First-principles data

Q: What does DFT-HSE06 give for Si(i)–B(Si) in diamond cubic Si (Fd-3m, cubic) (charge 0, spin 1/2, about Cs symmetry, nucleus: Si with 4 Si at 2.32 to 2.35 Å, 6.67 Å from the atom with the most spin) (remark: this charge is never the stable one; the isotropic part lacks core polarization)?
A: The weakest principal silicon-29 hyperfine coupling is -14.5 MHz, the intermediate-magnitude principal value of the ²⁹Si hyperfine tensor is -15.5 MHz and the ²⁹Si principal hyperfine coupling constant of largest magnitude is -20.7 MHz.

Q: What does DFT-HSE06 give for a Ti(Si) center in sinoite (Si2N2O) (charge -2, spin 1, about C1 symmetry, nucleus: Si with 1 O at 1.64 Å and 3 N at 1.64 to 1.75 Å, 3.01 Å from the atom with the most spin) (remark: this charge is never the stable one; the ground state is unsure; the isotropic part lacks core polarization)?
A: The weakest principal silicon-29 hyperfine coupling is -13.8 MHz, the intermediate-magnitude principal value of the ²⁹Si hyperfine tensor is -14.8 MHz and the ²⁹Si principal hyperfine coupling constant of largest magnitude is -15.9 MHz.

Q: What does DFT-HSE06 give for Ge on N's site in β-Si3N4 (P63/m) (charge 0, spin 1/2, on the N site with 3 Si at a mean 1.73 Å, about C3h symmetry, nucleus: Si with 4 N at 1.71 to 1.74 Å, 4.4 Å from the atom with the most spin, mean of 6 alike) (remark: this charge is never the stable one; the isotropic part lacks core polarization)?
A: The weakest principal silicon-29 hyperfine coupling is -3.61 MHz, the intermediate-magnitude principal value of the ²⁹Si hyperfine tensor is -3.73 MHz and the ²⁹Si principal hyperfine coupling constant of largest magnitude is -5.10 MHz.

Task: estimate the DFT-HSE06 result for Al on Si's site next to F on O's site in α-quartz SiO2 (P3221) (charge -1, spin 1/2, about C1 symmetry, nucleus: Si with 3 O at 1.63 to 1.65 Å, with the most spin) (remark: this charge is never the stable one; the isotropic part lacks core polarization).
Answer: weakest principal silicon-29 hyperfine coupling -1177 MHz, intermediate-magnitude principal value of the ²⁹Si hyperfine tensor -1182 MHz and ²⁹Si principal hyperfine coupling constant of largest magnitude -1331 MHz

Task: estimate the DFT-HSE06 result for a Vac(Si) center in 3C-SiC (F-43m, cubic) (3C polytype, charge +1, spin 1/2, about C2v symmetry, nucleus: Si with 4 C at 1.85 to 1.90 Å, 1.85 Å from the atom with the most spin, mean of 6 alike) (remark: a lower, rearranged state exists; the state is in doubt; may be spin-contaminated; the isotropic part lacks core polarization).
Answer: weakest principal silicon-29 hyperfine coupling 27.6 MHz, intermediate-magnitude principal value of the ²⁹Si hyperfine tensor 28.4 MHz and ²⁹Si principal hyperfine coupling constant of largest magnitude 30.6 MHz